{"compound": "ZrMoN2 (zirconium molybdenum nitride)", "space_group": "P31m, #157", "method": "PET-OMat-S+D3(BJ) (machine-learned potential)", "G_Hill [GPa]": 138.4, "Young's modulus E in the Hill approximation [GPa]": 355.6, "elastic tensor component C11 [GPa]": 427.5, "elastic tensor component C12 [GPa]": 209.2, "elastic tensor component C13 [GPa]": 162.4, "elastic tensor component C33 [GPa]": 556.9}
{"compound": "TiVWFe9 intermetallic", "space_group": "R3m, #160", "method": "PET-OMat-S (machine-learned potential)", "G_Hill [GPa]": 42.27, "Young's modulus E in the Hill approximation [GPa]": 114.8, "elastic tensor component C11 [GPa]": 218.1, "elastic tensor component C12 [GPa]": 157.6, "elastic tensor component C13 [GPa]": 52.42, "elastic tensor component C33 [GPa]": 260.0}
{"compound": "InAlBSb3", "space_group": "Cm, #8", "method": "SevenNet-0 (machine-learned potential)", "G_Hill [GPa]": 11.90, "Young's modulus E in the Hill approximation [GPa]": 33.08, "highest Γ-point phonon frequency of the simulation cell [1/cm]": 481.5, "Voigt-Reuss-Hill Poisson ratio ν_VRH": 0.389, "HV (empirical estimate) [GPa]": 1.797, "polycrystalline longitudinal sound velocity [km/s]": 3.521}
{"compound": "FeNb2S6 (iron niobium sulfide)", "space_group": "Cm, #8", "method": "HSE06+D3", "G_Hill [GPa]": 24.09, "Young's modulus E in the Hill approximation [GPa]": 61.34, "Voigt-Reuss-Hill Poisson ratio ν_VRH": 0.273}
{"compound": "K2SrZn2S4 (potassium strontium zinc sulfide)", "space_group": "C2/m, #12", "method": "PET-OMat-S (machine-learned potential)", "G_Hill [GPa]": 13.19, "Young's modulus E in the Hill approximation [GPa]": 33.32, "Voigt-Reuss-Hill Poisson ratio ν_VRH": 0.263, "polycrystalline longitudinal sound velocity [km/s]": 3.713, "S-wave velocity of the polycrystalline material [km/s]": 2.106, "Debye temperature from elastic constants [K]": 234.3}
{"compound": "Al2Ga4NP3As2", "space_group": "Pm", "method": "PET-MAD-S 1.6 (machine-learned potential)", "G_Hill [GPa]": 47.11, "Young's modulus E in the Hill approximation [GPa]": 118.8, "highest Γ-point phonon frequency of the simulation cell [1/cm]": 639.4, "formation energy referenced to the Pm phases of Ga6NP3As2 and Al6NP3As2 [meV per atom]": 0.927, "Voigt-Reuss-Hill Poisson ratio ν_VRH": 0.261, "HV (empirical estimate) [GPa]": 7.114}
{"compound": "Ti4CuZn", "space_group": "P4/mmm", "method": "MACE-MPA-0 (machine-learned potential)", "G_Hill [GPa]": 46.93, "Young's modulus E in the Hill approximation [GPa]": 125.0, "elastic tensor component C11 [GPa]": 191.0, "elastic tensor component C12 [GPa]": 71.08, "elastic tensor component C13 [GPa]": 112.4, "elastic tensor component C33 [GPa]": 142.8}
{"compound": "Ba8SrCa3N4Bi4", "space_group": "I4/mmm, #139", "method": "SevenNet-0 (machine-learned potential)", "G_Hill [GPa]": 20.03, "Young's modulus E in the Hill approximation [GPa]": 51.72, "highest Γ-point phonon frequency of the simulation cell [1/cm]": 367.0, "formation energy referenced to the P4/mmm phases of Ba2SrNBi and Ba2CaNBi [meV per atom]": -0.453, "Voigt-Reuss-Hill Poisson ratio ν_VRH": 0.291, "polycrystalline longitudinal sound velocity [km/s]": 3.476}
{"compound": "Ga4AlAs3Sb2", "space_group": "R3m, #160", "method": "DFT-PBEsol", "G_Hill [GPa]": 33.78, "Young's modulus E in the Hill approximation [GPa]": 85.37, "elastic tensor component C11 [GPa]": 108.2, "elastic tensor component C12 [GPa]": 38.89, "elastic tensor component C13 [GPa]": 31.31, "elastic tensor component C33 [GPa]": 122.0}
{"compound": "Fe3Co2Pt intermetallic", "space_group": "P-3m1, #164", "method": "EAM (force field)", "G_Hill [GPa]": 80.38, "Young's modulus E in the Hill approximation [GPa]": 215.8, "elastic tensor component C11 [GPa]": 377.1, "elastic tensor component C12 [GPa]": 170.7, "elastic tensor component C13 [GPa]": 139.5, "elastic tensor component C33 [GPa]": 404.5}
{"compound": "Y2PTe", "space_group": "P63/mmc", "method": "PET-OMat-S (machine-learned potential)", "G_Hill [GPa]": 45.36, "Young's modulus E in the Hill approximation [GPa]": 112.2, "elastic tensor component C11 [GPa]": 117.8, "elastic tensor component C12 [GPa]": 37.89, "elastic tensor component C13 [GPa]": 50.48, "elastic tensor component C33 [GPa]": 127.9}
{"compound": "Ni6CuAgSnPb11", "space_group": "Pm, #6", "method": "SevenNet-0 (machine-learned potential)", "G_Hill [GPa]": 17.94, "Young's modulus E in the Hill approximation [GPa]": 49.43, "highest Γ-point phonon frequency of the simulation cell [1/cm]": 170.6, "formation energy referenced to the Pm phases of Ni6Cu2SnPb11 and Ni6Ag2SnPb11 [meV per atom]": 1.854, "Voigt-Reuss-Hill Poisson ratio ν_VRH": 0.378, "polycrystalline longitudinal sound velocity [km/s]": 2.927}
{"compound": "Ca4Sb2N", "space_group": "I4/mmm, #139", "method": "PET-OMAD-S (machine-learned potential)", "G_Hill [GPa]": 25.25, "Young's modulus E in the Hill approximation [GPa]": 64.49, "elastic tensor component C11 [GPa]": 91.82, "elastic tensor component C12 [GPa]": 23.36, "elastic tensor component C13 [GPa]": 26.61, "elastic tensor component C33 [GPa]": 97.40}
{"compound": "K2SnSeTe", "space_group": "P21/m, #11", "method": "PET-OMAD-S (machine-learned potential)", "G_Hill [GPa]": 9.53, "Young's modulus E in the Hill approximation [GPa]": 23.46, "highest Γ-point phonon frequency of the simulation cell [1/cm]": 216.0, "Voigt-Reuss-Hill Poisson ratio ν_VRH": 0.231, "polycrystalline longitudinal sound velocity [km/s]": 2.792, "S-wave velocity of the polycrystalline material [km/s]": 1.651}
{"compound": "Ca4Au6In2Al7Ga", "space_group": "I-42m, #121", "method": "PET-OMat-S (machine-learned potential)", "G_Hill [GPa]": 21.85, "Young's modulus E in the Hill approximation [GPa]": 59.43, "highest Γ-point phonon frequency of the simulation cell [1/cm]": 315.4, "formation energy referenced to the P-4m2 phases of Ca2Au3InGa4 and Ca2Au3InAl4 [meV per atom]": 8.500, "Voigt-Reuss-Hill Poisson ratio ν_VRH": 0.360, "polycrystalline longitudinal sound velocity [km/s]": 3.737}
{"compound": "Nb3WMo2 intermetallic", "space_group": "Imma, #74", "method": "PET-OMAD-S (machine-learned potential)", "G_Hill [GPa]": 58.76, "Young's modulus E in the Hill approximation [GPa]": 161.0, "Voigt-Reuss-Hill Poisson ratio ν_VRH": 0.370, "polycrystalline longitudinal sound velocity [km/s]": 5.076, "S-wave velocity of the polycrystalline material [km/s]": 2.305, "Debye temperature from elastic constants [K]": 304.7}